Simulation summary

With HISS, we obtain for the O-decorated V_N near the interface between HfO₂ and GaN(0001) (at a depth of 1.5 Å in GaN, measured from interface 1 between its Ga face (0001) and HfO₂) (remark: one site in one model; the defect moves or rebonds away from this site; includes a wider rearrangement of the stack; not checked against measurements) a passivation reaction energy (negative if exothermic) exchanging atoms with O2 molecules (Fermi level at mid-gap of GaN) of -3.59 eV and a passivation reaction energy (negative if exothermic) from H2O, releasing H2 (Fermi level at mid-gap of GaN) of -0.83 eV. With HSE06, we obtain for a Si dangling bond (backed by two N and one O) with added O near the interface of Si4O5N2 on Si(001) (in the amorphous Si₄O₅N₂, 4.1 Å away from interface 1) (remark: one site in one model; the site was built around H, so may be tight; a lower structure may be missing; the passivant also bonds to other atoms; its rebonding leaves an atom further out short of a bond; not checked against measurements) a passivation reaction energy (negative if exothermic) exchanging atoms with O2 molecules (Fermi level at mid-gap of Si) of -3.66 eV and a passivation reaction energy (negative if exothermic) from H2O, releasing H2 (Fermi level at mid-gap of Si) of -1.05 eV.